Computed values

Task: estimate the GGA-PBEsol result for the band of the symmetric N-H stretch of weakly hydrogen-bonded NH2 bonded to Hf and Si (one mode per cell) at the reacting site after the step N-Hf(NH2)(NEtMe)2* + NH3 → N-Hf(NH2)2(NEtMe)* + HNEtMe (earlier: Hf(NEtMe)4 binds at N-H and loses NEtMe as HNEtMe, then NH3 replaces the grafted group's NEtMe with NH2, releasing HNEtMe) on β-Si3N4(0001) with 6.0 NH2 and 6.0 NH per nm² (1.5 nm² cell) (remark: not checked against measurements; the product may have lower forms; rough, from few k-points).
Answer: sum of the two in-plane components of the infrared intensity per cell 30 km/mol

Task: estimate the HSE result for a C-for-O substitution next to a Mg-for-Hf substitution in m-HfO2 (charge 0, spin 1, on the O site with 3 Hf at a mean 2.08 Å, about C1 symmetry, nucleus: O with 3 Hf at 2.02 to 2.11 Å, 2.73 Å from the atom with the most spin) (remark: the ground state is unsure).
Answer: isotropic hyperfine interaction with the oxygen-17 nucleus -8.58 MHz, anisotropic part b of the ¹⁷O hyperfine interaction (A∥ = a_iso + 2b) -3.11 MHz, ∫(ρ↑ − ρ↓) dV over the atom's Voronoi cell 0.042 electrons, spin-up minus spin-down s occupation in the atom's PAW sphere 0.002 electrons and PAW-sphere p spin population of the atom 0.028 electrons

Q: What does r2SCAN + harmonic transition-state theory give for diffusion of interstitial C in MoN in Pnma (parallel to [001], the direction of highest diffusivity, in 1 bar CH4 + 1 bar H2, treated as a dilute solid solution with no compound phases, at equilibrium C replaces one N and pushes it off its site) (remark: not checked against measurements; the defect's cell may have distorted, which slightly raises its energy; a lower path may have been missed; reaching this path from the most stable site may cost more)?
A: The common logarithm of the permeability coefficient in atoms per metre per second at 100 °C is -72.9, the common logarithm of the permeability coefficient in atoms per metre per second at 400 °C is -27.9 and the common logarithm of the permeability coefficient in atoms per metre per second at 800 °C is -6.8.

Q: What does DD-PBE0 on HSE06 geometries give for a Cd-for-Zr substitution in monoclinic ZrO2 (charge -1, spin 1/2, about C1 symmetry, nucleus: Zr with 7 O at 2.06 to 2.29 Å, 2.15 Å from the atom with the most spin) (remark: this charge is never the stable one; the isotropic part lacks core polarization)?
A: The ⁹¹Zr anisotropic hyperfine coupling constant b (A∥ = a + 2b) is 0.57 MHz.

Task: estimate the LAK on r2SCAN geometries result for an O atom (bonded to 2 Ga and 1 Zn; 3.76 Å from the defect) at interstitial H (charge +1; as a hydroxyl; nearest metals Ga at 2.5 Å, Ga at 2.6 Å, Ga at 2.7 Å, Zn at 2.9 Å and Ga at 2.9 Å) in non-crystalline Ga-Zn oxide of metal composition Ga:Zn = 2:1 (remark: such values missed their lab check; a learned potential made the glass; includes a lasting rearrangement of the glass).
Answer: ¹⁷O C_Q 4.82 MHz

Task: estimate the rev-vdW-DF2 result for the surface reaction MoI4_ad → MoI3_ad + I_ad on Si-terminated MoSi2(112) (tetragonal phase) in the presence of 8.1 coadsorbed Cl per nm² (1.24 nm² surface supercell) (remark: this method missed its lab check on clean surfaces' barriers; the surface itself rearranges; it may split as it lands; the layer has a lower arrangement that the search missed; the layer rearranges into a higher form than its reference, and a lower one may exist; may include a further rebuilding of the surface; no saddle, and the path may rise further).
Answer: energy of the highest point on the proposed path relative to the adsorbed reactant 1.82 eV

Task: estimate the LAK on r2SCAN geometries result for an O atom (bonded to 4 Zn; 3.37 Å from the defect) at an O vacancy (charge +2; the missing O was bonded to 4 Zn; nearest metals Zn at 2.3 Å, Zn at 2.4 Å, Zn at 2.6 Å, Zn at 3.3 Å and Zn at 3.4 Å) in non-crystalline Ga-Zn oxide of metal composition Ga:Zn = 1:5 (remark: such values missed their lab check; a learned potential made the glass; the sign means little, as η is near 1).
Answer: ¹⁷O C_Q -3.21 MHz

Task: estimate the r2SCAN+rVV10 result for a Zr atom (in C4H12N2Zr; bonded to 2 N, and to 3 O of the surface) of the adsorbed product of the step O-H* + O-Zr(NMe2)3* → (O)2Zr(NMe2)2* + HNMe2 (earlier: Zr(NMe2)4 binds at O-H and loses NMe2 as HNMe2) on amorphous InGaZnO4 with 6.9 OH groups/nm² (adsorbed at an areal density of 0.86/nm²) (remark: one small patch, and a learned potential made the glass; the surface is metastable, as it has a lower form; the product may have lower forms).
Answer: shortest Zr–N bond 2.04 angstrom, longest Zr–N bond length 2.78 angstrom, d_min(Zr_ads–O_surf) 1.96 angstrom, largest Zr(adsorbate)–O(surface) bond distance 2.05 angstrom and Δz above the uppermost heavy atom of the adsorbate-free surface -0.6 angstrom

Task: estimate the HISS result for H_i defect in amorphous Sn-Zn oxide, cation ratio Sn:Zn = 1:2 (sample #6, 154 atoms) (remark: a learned potential made the glass; the activation energy is too high, to judge by measurements on In-Ga-Zn oxides).
Answer: long-range diffusion barrier relative to the most stable site, q = +1 1.35 eV

Q: What does harmonic transition-state theory on rev-vdW-DF2 give for the CH3O* → CH3* + O* step on the (101) face of Al/Cu-terminated θ-CuAl2 (remark: this method missed its lab check on barriers)?
A: The log10 of the forward rate constant in s⁻¹ at 200 °C is -0.7, the log10 of the forward rate constant in s⁻¹ at 300 °C is 1.8, the log10 of the forward rate constant in s⁻¹ at 400 °C is 3.6 and the log10 of the backward rate constant in site⁻¹ s⁻¹ at 300 °C and unit coverages is -9.4.

Q: What does HSE give for an O vacancy near the interface of a HfO2 and SiO2 bilayer on Si(001), HfO2 outermost (a-HfO2, 0.1 Å from interface 3 = 2nd SiO2/HfO2 interface, 2×Hf, 1×Si bonded) (remark: one site in one model; a metastable level; a lower structure may be missing; this method missed its lab check)?
A: The trap energy ET − EV for the +2/+1 transition, referenced to the Si valence band is 1.11 eV, the energy from the +2/+1 defect level up to the conduction band minimum of silicon is 0.01 eV, the thermodynamic charge-state transition energy (+2/+1) measured from the valence band top of amorphous HfO2 is 4.33 eV, the (+2/+1) charge transition level below the CBM of amorphous HfO2 is 1.23 eV, the thermodynamic charge-state transition energy (+2/+1) measured from the valence band top of amorphous SiO2 is 4.97 eV and the (+2/+1) charge transition level below the CBM of amorphous SiO2 is 2.50 eV.

Q: What does r2SCAN+rVV10 give for a bilayer of MoSSe (S-Mo-Se from the bottom) on MoSSe (Se-Mo-S from the bottom) with its upper layer shifted 5/12 of the cell's long diagonal from AbA AbA stacking (under a vertical pressure of 2 GPa, sites lettered from the bottom, anions in capitals, AbA BcB is at 1/3) (remark: not checked against measurements)?
A: The ΔE (ΔH under pressure) vs. AbA BcB stacking is 15.50 meV per unit cell, the interlayer spacing d (between the facing atomic planes) is 2.915 angstrom and the potential step ΔV (upper minus lower vacuum) is -63.5 mV.